DFT results

Q: What does PBEsol+DMFT give for VFe3 (I4/mmm)?
A: The largest local d moment surviving at long times in the paramagnet is 1.568 μB, the largest instantaneous d-shell magnetic moment is 2.272 μB and the m*/m_band is 3.187.

Task: estimate the PBEsol+DMFT result for the strontium ruthenium oxide SrRu2O6 (P-31m).
Answer: largest local d moment surviving at long times in the paramagnet 0.808 μB, largest instantaneous d-shell magnetic moment 1.862 μB and m*/m_band 1.962

Q: What does PBEsol+DMFT give for CrMn2Ni intermetallic (Fm-3m)?
A: The largest local d moment surviving at long times in the paramagnet is 1.843 μB, the largest instantaneous d-shell magnetic moment is 2.658 μB and the m*/m_band is 3.237.

Task: estimate the PBEsol+DMFT result for NbZrCN (R3m).
Answer: largest local d moment surviving at long times in the paramagnet 0.082 μB, largest instantaneous d-shell magnetic moment 1.641 μB and m*/m_band 1.059

Task: estimate the PBEsol+DMFT result for ZrMoZn6 intermetallic (P4/mmm).
Answer: largest local d moment surviving at long times in the paramagnet 0.306 μB, largest instantaneous d-shell magnetic moment 1.803 μB and m*/m_band 1.096

Task: estimate the PBEsol+DMFT result for Pd2Ni4ZnCd5 (I4/mmm) (at 6 GPa).
Answer: largest local d moment surviving at long times in the paramagnet 0.061 μB, largest instantaneous d-shell magnetic moment 0.887 μB and m*/m_band 1.243

Task: estimate the PBEsol+DMFT result for the manganese gallium silicide Mn2GaSi (Immm).
Answer: largest local d moment surviving at long times in the paramagnet 1.930 μB and largest instantaneous d-shell magnetic moment 2.564 μB

Task: estimate the PBEsol+DMFT result for Ru2Co3 (C2/m).
Answer: largest local d moment surviving at long times in the paramagnet 0.851 μB, largest instantaneous d-shell magnetic moment 1.645 μB and m*/m_band 1.965

Q: What does PBEsol+DMFT give for MoAl (P63/mmc)?
A: The largest local d moment surviving at long times in the paramagnet is 0.120 μB, the largest instantaneous d-shell magnetic moment is 1.772 μB and the m*/m_band is 1.136.

Task: estimate the PBEsol+DMFT result for the tantalum niobium nitride TaNb2N3 (P4/mmm).
Answer: largest local d moment surviving at long times in the paramagnet 0.108 μB, largest instantaneous d-shell magnetic moment 1.615 μB and m*/m_band 1.078

Task: estimate the PBEsol+DMFT result for the cobalt aluminum germanide Co5Al4Ge (P4/mmm).
Answer: largest local d moment surviving at long times in the paramagnet 0.284 μB, largest instantaneous d-shell magnetic moment 1.340 μB and m*/m_band 1.484

Task: estimate the PBEsol+DMFT result for the barium yttrium nickel silicide BaYNi2Si2 (P4mm).
Answer: largest local d moment surviving at long times in the paramagnet 0.054 μB, largest instantaneous d-shell magnetic moment 0.978 μB and m*/m_band 1.119

Task: estimate the PBEsol+DMFT result for Mn2FeZn intermetallic (P4/mmm).
Answer: largest local d moment surviving at long times in the paramagnet 2.473 μB and largest instantaneous d-shell magnetic moment 2.958 μB

Q: What does PBEsol+DMFT give for Ta2Co intermetallic (I4/mcm)?
A: The largest local d moment surviving at long times in the paramagnet is 0.078 μB, the largest instantaneous d-shell magnetic moment is 1.435 μB and the m*/m_band is 1.078.

Task: estimate the PBEsol+DMFT result for Cu3Ni intermetallic (P63/mmc).
Answer: largest local d moment surviving at long times in the paramagnet 0.154 μB, largest instantaneous d-shell magnetic moment 0.967 μB and m*/m_band 1.359

Task: estimate the PBEsol+DMFT result for Zr2NbIn (P4/mmm).
Answer: largest local d moment surviving at long times in the paramagnet 0.170 μB, largest instantaneous d-shell magnetic moment 1.742 μB and m*/m_band 1.064

Q: What does PBEsol+DMFT give for Mo4W intermetallic (P-1)?
A: The largest local d moment surviving at long times in the paramagnet is 0.066 μB, the largest instantaneous d-shell magnetic moment is 1.740 μB and the m*/m_band is 1.081.

Task: estimate the PBEsol+DMFT result for CoGe2 (I4/mcm).
Answer: largest local d moment surviving at long times in the paramagnet 0.104 μB, largest instantaneous d-shell magnetic moment 1.378 μB and m*/m_band 1.244

Q: What does PBEsol+DMFT give for TiRuCoGa (F-43m)?
A: The largest local d moment surviving at long times in the paramagnet is 0.058 μB, the largest instantaneous d-shell magnetic moment is 1.537 μB and the m*/m_band is 1.306.

Task: estimate the PBEsol+DMFT result for Nb3In intermetallic (Cmmm).
Answer: largest local d moment surviving at long times in the paramagnet 0.120 μB, largest instantaneous d-shell magnetic moment 1.750 μB and m*/m_band 1.115

Task: estimate the PBEsol+DMFT result for nickel monotelluride (Cmcm) (at the lattice parameters of PtTe).
Answer: largest local d moment surviving at long times in the paramagnet 0.163 μB, largest instantaneous d-shell magnetic moment 1.004 μB and m*/m_band 1.647

Q: What does PBEsol+DMFT give for LaNi2Sn intermetallic (R-3m)?
A: The largest local d moment surviving at long times in the paramagnet is 0.088 μB, the largest instantaneous d-shell magnetic moment is 0.972 μB and the m*/m_band is 1.282.

Q: What does PBEsol+DMFT give for Ba2Ti3MnAs4O2 (Fmmm)?
A: The largest local d moment surviving at long times in the paramagnet is 3.564 μB and the largest instantaneous d-shell magnetic moment is 3.728 μB.

Q: What does PBEsol+DMFT give for Sc3PdAg2 intermetallic (P4/mmm)?
A: The largest local d moment surviving at long times in the paramagnet is 0.008 μB, the largest instantaneous d-shell magnetic moment is 0.737 μB and the m*/m_band is 1.002.

Task: estimate the PBEsol+DMFT result for monoclinic NiTi (under +2.4% shear between [100] and [010]).
Answer: largest local d moment surviving at long times in the paramagnet 0.117 μB, largest instantaneous d-shell magnetic moment 1.632 μB and m*/m_band 1.213

Q: What does PBEsol+DMFT give for RuO2 (P42/mnm) (-1.5% biaxial strain in the (001) plane)?
A: The largest local d moment surviving at long times in the paramagnet is 0.573 μB, the largest instantaneous d-shell magnetic moment is 1.635 μB and the m*/m_band is 1.577.

Q: What does PBEsol+DMFT give for the aluminum cobalt boride AlCoB (P4/nmm)?
A: The largest local d moment surviving at long times in the paramagnet is 0.077 μB, the largest instantaneous d-shell magnetic moment is 1.367 μB and the m*/m_band is 1.157.

Task: estimate the PBEsol+DMFT result for RhLi2Ga intermetallic (P4/mmm).
Answer: largest local d moment surviving at long times in the paramagnet 0.051 μB, largest instantaneous d-shell magnetic moment 1.081 μB and m*/m_band 1.068

Q: What does PBEsol+DMFT give for Nb2O2IBr3 (P1)?
A: The largest local d moment surviving at long times in the paramagnet is 0.059 μB and the largest instantaneous d-shell magnetic moment is 1.507 μB.

Q: What does PBEsol+DMFT give for Mn4BC (I422)?
A: The largest local d moment surviving at long times in the paramagnet is 0.473 μB, the largest instantaneous d-shell magnetic moment is 2.000 μB and the m*/m_band is 1.576.

Q: What does PBEsol+DMFT give for the titanium oxide Ti6O (P-31m) (-2% (11-20) biaxial strain)?
A: The largest local d moment surviving at long times in the paramagnet is 0.125 μB, the largest instantaneous d-shell magnetic moment is 1.651 μB and the m*/m_band is 1.233.

Task: estimate the PBEsol+DMFT result for LaTiBN (P4/nmm).
Answer: largest local d moment surviving at long times in the paramagnet 0.574 μB, largest instantaneous d-shell magnetic moment 1.707 μB and m*/m_band 1.452